* LiScTl [P$\bar{6}$m2]: r2SCAN meta-GGA B$_{0}$ 54 GPa
* Be3SiB2 [Pn-3m], no spin: r2SCAN meta-GGA B$_{0}$ 165 GPa
* GdLuAl6 [Fm-3m]: r2SCAN meta-GGA B$_{0}$ 84 GPa
* Co$_{2}$Ge$_{3}$S$_{3}$ [R$\bar{3}$]: DFT (PBE) B$_{0}$ 105 GPa
* MgFe$_{2}$P$_{2}$ [I4/mmm]: r2SCAN meta-GGA B$_{0}$ 108 GPa
* Cr$_{6}$GaGe [Pm$\bar{3}$]: r2SCAN meta-GGA B$_{0}$ 84 GPa
* LiRhAl$_{2}$ [Fm$\bar{3}$m]: DFT (PBE) B$_{0}$ 120 GPa
* Lu$_{3}$SiC [Pm$\bar{3}$m]: r2SCAN meta-GGA B$_{0}$ 100 GPa
* KCaBi [Pnma]: r2SCAN+rVV10 B$_{0}$ 24 GPa
* LiAlSiO$_{4}$ [Imma]: r2SCAN meta-GGA B$_{0}$ 207 GPa
* γ′-TaCo$_{3}$: DFT (PBE) B$_{0}$ 248 GPa
* LiYBi$_{2}$ [P4/nmm]: r2SCAN meta-GGA B$_{0}$ 46 GPa
* Al$_{3}$CrO$_{6}$ [R$\bar{3}$]: r2SCAN+U B$_{0}$ 250 GPa
* Th$_{3}$C [P$\bar{3}$m1]: r2SCAN meta-GGA B$_{0}$ 56 GPa
* BePdF$_{6}$ [P$\bar{1}$]: r2SCAN+rVV10 B$_{0}$ 32 GPa
* Y$_{2}$NiN$_{2}$ [I4/mmm]: r2SCAN meta-GGA B$_{0}$ 154 GPa
* BaMo3Se3 [P63/m]: r2SCAN meta-GGA B$_{0}$ 60 GPa
* Gd$_{7}$Pt$_{6}$Bi$_{7}$ [R3]: r2SCAN meta-GGA B$_{0}$ 86 GPa
* KBa$_{2}$Zn$_{2}$N$_{3}$ [I4/mmm]: r2SCAN meta-GGA B$_{0}$ 52 GPa
* Th(PO4)I [P21/c]: r2SCAN+rVV10 B$_{0}$ 31 GPa
* CePt$_{3}$ [Pm$\bar{3}$m]: DFT (PBE) B$_{0}$ 172 GPa
* TmRh3B [Pm-3m]: DFT (PBE) B$_{0}$ 189 GPa
* CoHfF$_{6}$ [P$\bar{1}$]: r2SCAN+U B$_{0}$ 11 GPa
* Na$_{3}$Pt$_{2}$AuPb$_{3}$ [P$\bar{6}$2m], nonmagnetic calculation: r2SCAN meta-GGA B$_{0}$ 51 GPa
* YZrSn [Pnma]: r2SCAN meta-GGA B$_{0}$ 79 GPa
* BaCuAs [P6$_{3}$/mmc]: r2SCAN meta-GGA B$_{0}$ 57 GPa
* lead hafnate (PbHfO$_{3}$) [Imma]: DFT (PBE) B$_{0}$ 156 GPa; vs measured: PbHfO3 (orthorhombic perovskite, Pbam): bulk modulus 142 GPa
* shandite-type Co$_{3}$Sn$_{2}$S$_{2}$: DFT (PBE) B$_{0}$ 102 GPa
* Rb$_{4}$BaU$_{3}$O$_{12}$ [Fmm2], nonmagnetic calculation: r2SCAN+rVV10 B$_{0}$ 68 GPa
* Ir$_{3}$S$_{8}$ [R$\bar{3}$]: r2SCAN meta-GGA B$_{0}$ 124 GPa
* CaLu$_{4}$ON$_{4}$ [P4/nmm]: r2SCAN meta-GGA B$_{0}$ 169 GPa
* La$_{3}$B$_{2}$N$_{4}$ [Immm]: DFT (PBE) B$_{0}$ 136 GPa